RhFeTi₄ (space group P4/mmm) was studied in DFT-r2SCAN, where its lattice constant a equals 3.016 Å, its lattice constant c equals 9.658 Å, its density equals 6.621 g/cm³, its mean distance to the nearest neighbour equals 2.617 Å and its shortest distance between two atoms equals 2.575 Å.

Au₂Pd₂V (space group I4/mmm) was studied in DFT-r2SCAN, where its lattice constant a equals 2.791 Å, its lattice constant c equals 20.00 Å, its density equals 14.02 g/cm³, its mean distance to the nearest neighbour equals 2.704 Å and its shortest distance between two atoms equals 2.646 Å.